Calculated properties

| Formula | Space group | Functional | Elastic constant (C11) [GPa] | Elastic constant (C12) [GPa] | Elastic constant (C13) [GPa] | Elastic constant (C33) [GPa] | Elastic constant (C44) [GPa] | Elastic constant (C66) [GPa] |
|---|---|---|---|---|---|---|---|---|
| Nb14MoPt | P4/mmm | r²SCAN | 301 | 137 | 137 | 296 | 49.6 | 43.1 |